DFT results

| compound | space group | system | functional | remark | result |
|---|---|---|---|---|---|
| orthorhombic Sc3As2Se | Immm | (1 0 0) face, 7.6 Å slab | PBEsol | - | surface energy per unit area 1.36 J/m^2 |
| Ti4Ir3 | - | (10-10) film, about 13 Å thick, with Hf for the outermost Ti | r2SCAN | - | computed electronic band gap 0.00 eV |
| orthorhombic Ag2GeSbS4 | Pmn21 | (0 1 0) face, 12.0 Å slab | LDA | doubtful: it includes the strain energy of another functional's geometry | surface energy per unit area 0.32 J/m^2 |
| orthorhombic intermetallic SrCo2Ga3 | Cmcm | neutral vacant Sr site (Va(Sr)), supercell of 24 atoms | PBEsol | - | N(E) within ~0.4 eV of E_F 0.710 states/eV per atom |
| Lu2ZnO4 | C2/m | Zr substituting for Lu (site 2 of 2), 1 in 8 | HSE06 | - | computed width of the largest electronic gap close to E_F 2.483 eV; computed ε(lowest unoccupied) − ε(highest occupied) 0.917 eV; total magnetic moment per cell 1 Bohr magnetons; largest local spin magnetic moment μ_spin 0.070 Bohr magnetons |
| Nb2VAu2 | I4/mmm | - | optPBE-vdW | - | N(E) within ~0.4 eV of E_F 0.742 states/eV per atom |
| tetragonal Rb4KF5 (rubidium potassium fluoride) | I4/m | (1 0 0) face, 8.8 Å slab | PBEsol | - | electron affinity 0.78 eV |
| tetragonal Cu2ZnGeTe4 | I-4 | B substituting for Ge (B(Ge)), on 1 of 4 sublattice sites | HSE06 | - | computed ε(lowest unoccupied) − ε(highest occupied) 0.000 eV |
| hexagonal nickel(II) chloride (NiCl2) | P63mc | sheet, number of layers: 3 | LDA | doubtful | m_e* 0.98 m0 |
| tetragonal cesium silver bismuth chloride (Cs2AgBiCl6) | I4/m | (1 0 0) face, 15.1 Å slab | SG4 | - | electron affinity 3.86 eV |
| V3Al2C | P4132 | N substituting for C, 1 in 4 | HISS | - | N(E) within ~0.4 eV of E_F 0.326 states/eV per atom |
| MgCuSb | Pnma | - | SCAN+rVV10 | - | N(E) within ~0.4 eV of E_F 0.135 states/eV per atom |
| monoclinic zirconium tritelluride (ZrTe3) | P21/m | P substituting for Te (P(Te)) (site 3 of 3), on 1 of 24 sublattice sites | rMS-RPBEl | - | N(E) within ~0.4 eV of E_F 0.304 states/eV per atom |
| hexagonal Hf4SeS | P-6m2 | neutral Se on the S site (Se(S)), supercell of 24 atoms | r2SCAN | - | mean outward displacement of first-shell atoms from the defect site 0.050 Å; largest displacement magnitude among host-lattice atoms 0.050 Å |
| triclinic Y8TeSeS8 | P-1 | - | r2SCAN | - | cell volume per atom 25.1 Å^3/atom |
| tetragonal intermetallic NbPd2Al3 | P4/mmm | - | PBEsol | without LO-TO splitting | maximum zone-center phonon frequency (no LO-TO splitting) 335 cm^-1 |
| tetragonal intermetallic Be12Au | I4/mmm | neutral H interstitial (H(i)), supercell of 52 atoms | optB88-vdW | - | N(E) within ~0.4 eV of E_F 0.226 states/eV per atom |
| monoclinic Sr2ScBiO6 (strontium scandium bismuth oxide) | P21/c | Y substituting for Sr (Y(Sr)), on 1 of 8 sublattice sites | TASK | doubtful | computed width of the largest electronic gap close to E_F 2.421 eV |
| triclinic In4Ga4Se7Te | P1 | neutral vacant Ga site (Va(Ga)) (site 2 of 4), relative to the pure elements, supercell of 32 atoms | r2SCAN+rVV10 | - | formation enthalpy 2.39 eV |
| hexagonal intermetallic CaYPd4Ga2 | P-6m2 | neutral vacant Ga site (Va(Ga)), supercell of 32 atoms | r2SCAN | - | N(E) within ~0.4 eV of E_F 0.455 states/eV per atom |
| Ca3Ga4Al2 | C2/m | (010) surface, 4.4 Å film | PBEsol | - | N(E) within ~0.2 eV of E_F 0.655 states/eV per atom |
| triclinic ScGeSbTe4 | P1 | - | HSE12 | - | computed width of the largest electronic gap close to E_F 0.434 eV; computed ε(lowest unoccupied) − ε(highest occupied) 0.434 eV |
| MgMnF4 | P21/c | O substituting for F (next to 1 Mg and 2 Mn), 1 in 24 | r2SCAN | - | total magnetic moment per cell 1 Bohr magnetons; largest local spin magnetic moment μ_spin 4.391 Bohr magnetons |
| Ni2Zn2Ge | P-3m1 | (10-10) surface, 3.4 Å film | PBEsol | - | N(E) within ~0.2 eV of E_F 0.559 states/eV per atom |